{"compound": "diamond-cubic germanium", "system": "defect pair of Al at a substitutional site and N at a substitutional site (Al(Ge)–N(Ge)), net spin 0 μB at charge 0 and 1 μB at charge -1", "method": "DFT-HSE06", "remark": "one charge is never the lowest (negative U); the carrier changes its orbital on the way; such barriers missed their lab check, and real ones can be far lower", "classical thermal barrier for hole capture from the 1D configuration-coordinate model, starting charge state -1 [eV]": 0.00}
{"compound": "Ta-on-Hf substitutional defect near the amorphous HfO2/amorphous SiO2 heterointerface", "system": "0.1 Å into the amorphous HfO2 from interface 2, at a site bonded to 7 O", "method": "DFT-HSE06", "remark": "one site in one model; includes a wider rearrangement of the stack; this method missed its lab check", "effective correlation energy U_eff at charge state 0 [eV]": -0.40}
{"compound": "reaction cyclo[C(CHCH2)CHCHCHCH]* → cyclo[C(CCH2)CHCHCHCH]* + H* on Ru/Si-terminated CsCl-type RuSi(110) precovered with 14.4 Si per nm²", "system": "0.97 nm² cell", "method": "RPBE//rev-vdW-DF2", "remark": "not checked against measurements; the surface itself rearranges; the layer rearranges into a higher form than its reference, and a lower one may exist", "energy change of the surface reaction, each species adsorbed on its own [eV]": 0.47}
{"compound": "Si(001)-2×1 with adsorbed H on all spectator sites", "system": "band of the bend of SiH bonded to Cl and two Si (the higher in wavenumber of 2 such; one mode per cell) at the reacting site before the step Cl* + H* → HCl(g) (with one atom from each of two neighbouring top atoms that aren't dimerised (SiH-Cl and GeH-H); each site atom also has an outer H), 2.4 nm² cell", "method": "r2SCAN+rVV10", "remark": "not checked against measurements", "surface-normal component of the infrared intensity per cell [km/mol]": 16}